Formula	Symmetry	System	Method	Remark	Result	observed
ordered Mg0.5Zn0.5La3	#123	-	PET-OMAD-S (machine-learned potential)	-	lowest optical phonon frequency at Γ (imaginary shown as negative) -41.44 1/cm	-
ordered Cd0.5Zn0.5O	#156	-	HSE06 hybrid DFT	-	calculated direct band gap 1.471 eV	-
Zn2SSe	P3m1	-	DFT (PBEsol)	-	volumetric mass density 4.835 g/cm^3; mean NN distance 2.350 Å; lattice parameter a 3.878 Å; cell length c 6.375 Å; mean bond length between the Zn site and its 4 nearest neighbours 2.381 Å	-
Ga9Pt2Y3	#71	(100)-plane biaxial strain: -0.5%	DFT (PBE)	-	V/N 18.6 Å3/atom	-
Au6Na3K3As4	#8	-	mBJ	-	directionally averaged hole effective mass (harmonic mean) 0.304 m0	-
CaSc2ZrO6	I-42m	at 5 GPa	DFT (PBEsol)	-	lattice parameter a 5.400 Å; cell length c 8.008 Å; volumetric mass density 4.512 g/cm^3; mean NN distance 2.093 Å; mean bond length between the Sc site and its 6 nearest neighbours 2.032 Å	-
MoW5N6	#156	-	DFT (PBEsol)	-	lattice parameter a 2.896 Å; cell length c 19.14 Å; volumetric mass density 13.13 g/cm^3; mean NN distance 1.986 Å; minimum first-shell coordination distance d_min of N 1.974 Å; maximum first-shell bond length around nitrogen 2.068 Å	-
WTiRu2O8	P2/m	-	DFT (PBEsol)	-	formation energy -1.84 eV/atom	-
RuO4	#15	at a pressure of 2 GPa	r²SCAN+rVV10	doubtful	directionally averaged hole effective mass (harmonic mean) 1.912 m0	-
In2GaAlO6	R3	-	MACE-MPA-0 (machine-learned potential)	-	V/N 11.0 Å3/atom	-
CsAgF3	I4/mcm	+2.4% biaxial strain in the (001) plane	vdW-DF-cx	-	density of states N(E) averaged over approximately EF ± 0.2 eV 0.243 states/eV per atom; strain energy 3.791 meV per atom; mean in-plane normal stress in the tension-positive convention 1.491 GPa	-
ZrHfGe4Si2O16	#12	-	HSE06@PBE	-	calculated direct band gap 3.675 eV	-
La-123 (Cu3LaBa2O7)	-	-2% [001] uniaxial strain	DFT (PBE)	doubtful	density of states N(E) averaged over approximately EF ± 0.4 eV 0.388 states/eV per atom	-
IrPd2NiGe2	P-4m2	-	DFT (PBE)	-	lattice parameter a 3.729 Å; cell length c 6.435 Å; volumetric mass density 11.30 g/cm^3; mean NN distance 2.455 Å	-
PbCl2-type CaF2	-	-	DFT-LDA	doubtful: it includes the strain energy of another functional's geometry	formation energy -4.31 eV/atom	CaF2 (Fm-3m): formation enthalpy -1228 kJ/mol, or -4.2425 eV/atom (298 K)
NbTaSc2O8	#71	with the lattice vectors of Lu2TaNbO8	DFT (PBEsol)	-	calculated direct band gap 2.194 eV	-
ordered Ta0.5Nb0.5N	#164	-	DFT (PBE)	-	density of states N(E) averaged over approximately EF ± 0.2 eV 0.203 states/eV per atom	-
Cd3SSeTe	#9	-	PET-OMat-S (machine-learned potential)	-	bulk modulus B 44 GPa	-
Nb2LiKO6	#155	at a pressure of 4 GPa	r2SCAN meta-GGA	-	calculated energy band gap 2.46 eV	-
PbTi3	#194	-	DFT (PBE)	-	formation energy -0.06 eV/atom	-
CdCu2GeO4	#164	-	SevenNet-l3i5 (machine-learned potential)	doubtful: it includes the strain energy of another functional's geometry	formation energy -0.62 eV/atom	-
ordered GaP0.25Sb0.75	#38	-	PBE+D3	doubtful: it includes the strain energy of another functional's geometry	formation energy -0.19 eV/atom	-
D023 Al3Hf	-	-1% [001] uniaxial strain	DFT-LDA	-	calculated energy band gap 0.00 eV	unstrained Al3Hf (I4/mmm): band gap 0 eV (metallic, no gap)
half-Heusler BiNiSc	#216	-	DFT (PBEsol)	without LO-TO splitting	top zone-centre optical mode 224 1/cm	-
AlPb5Li6	#156	with the lattice vectors of Li6In5Al	DFT (PBEsol)	-	density of states N(E) averaged over approximately EF ± 0.4 eV 0.280 states/eV per atom	-
TaInCl8	#3	-	PBE+D3(BJ)	-	V/N 27.8 Å3/atom	-
ordered GaTe0.5Se0.5	#187	at a pressure of 4 GPa	PBE+D3(BJ)	without LO-TO splitting	top zone-centre optical mode 318 1/cm	-
LaKSiS4	#11	-0.5% [100] uniaxial strain	BLYP+D3(BJ)	doubtful	directionally averaged hole effective mass (harmonic mean) 0.736 m0	-
RbNa5S6	Amm2	+3% biaxial strain in the (010) plane	DFT-LDA	-	V/N 23.4 Å3/atom	-
Co2Ni2Cu	R-3m	+3% biaxial strain in the (0001) plane	EAM (force field)	-	V/N 11.6 Å3/atom	-
beta-MgCl2	P-3m1	-	HSE06@PBE	-	calculated direct band gap 6.918 eV	MgCl2 (R-3m): band gap 9.2 eV
CdZnP2S6	-	2D sheet, biaxial in-plane strain ε = +2%	HSE06 hybrid DFT	-	electron affinity (EA) 4.04 eV	-